When Mg4In2O6(O2) [Cm] is calculated with DFT-r2SCAN, the theoretical density is 4.90 g/cm³, the energy relative to the most stable decomposition products is 122 meV atom⁻¹ and the cohesive energy of the solid is 4.69 eV per atom. When CsBiMn₄Te₃ [No. 38] is calculated with r2SCAN+rVV10, the theoretical density is 5.03 g/cm³, the energy relative to the most stable decomposition products is 36 meV atom⁻¹ and the cohesive energy of the solid is 3.32 eV per atom. We ran r2SCAN+rVV10 on BeGe₂P₂ [No. 141] and found that its theoretical density is 3.90 g/cm³, its energy relative to the most stable decomposition products is 48 meV atom⁻¹ and its cohesive energy of the solid is 4.05 eV per atom. When HfPt₄Al [No. 123] is calculated with DFT-r2SCAN, the theoretical density is 17.64 g/cm³, the energy relative to the most stable decomposition products is 52 meV atom⁻¹, the cohesive energy of the solid is 6.54 eV per atom and the density of states at the Fermi energy is 0.46 per eV per atom. When AlGeBi [Cc] is calculated with r2SCAN+rVV10, the theoretical density is 5.95 g/cm³, the energy relative to the most stable decomposition products is 80 meV atom⁻¹, the cohesive energy of the solid is 3.37 eV per atom and the density of states at the Fermi energy is 0.00 per eV per atom. When Zn₃NiTe₅ [No. 1] is calculated with r2SCAN+rVV10, the theoretical density is 6.17 g/cm³, the energy relative to the most stable decomposition products is 52 meV atom⁻¹, the cohesive energy of the solid is 2.88 eV per atom and the density of states at the Fermi energy is 0.20 per eV per atom. We ran DFT-r2SCAN on Ti₂SiN₄ [No. 115] and found that its theoretical density is 4.26 g/cm³, its energy relative to the most stable decomposition products is 130 meV atom⁻¹, its cohesive energy of the solid is 6.18 eV per atom and its density of states at the Fermi energy is 0.20 per eV per atom. We ran DFT-r2SCAN on Hf3TiN5 [C2/m] and found that its theoretical density is 9.89 g/cm³, its energy relative to the most stable decomposition products is 55 meV atom⁻¹, its cohesive energy of the solid is 7.14 eV per atom and its density of states at the Fermi energy is 0.17 per eV per atom. We ran r2SCANh on Dy₃SbO₃ [No. 12] and found that its theoretical density is 8.51 g/cm³ and its energy relative to the most stable decomposition products is 34 meV atom⁻¹. When Sn₂MoTe₅ [No. 8] is calculated with r2SCAN+rVV10, the theoretical density is 6.75 g/cm³, the energy relative to the most stable decomposition products is 119 meV atom⁻¹, the cohesive energy of the solid is 3.32 eV per atom and the density of states at the Fermi energy is 0.47 per eV per atom. We ran r2SCAN+rVV10 on NiAs₂S₄ [No. 11] and found that its theoretical density is 3.94 g/cm³, its energy relative to the most stable decomposition products is 33 meV atom⁻¹ and its cohesive energy of the solid is 3.59 eV per atom. Measurements on PbSnS3 (Pnma) find a density of 6.01 g/cm³ (orthorhombic, calculated from X-ray cell). When suredaite (PbSnS₃) is calculated with r2SCAN+rVV10, the theoretical density is 5.96 g/cm³, the energy relative to the most stable decomposition products is -17 meV atom⁻¹ and the cohesive energy of the solid is 3.76 eV per atom.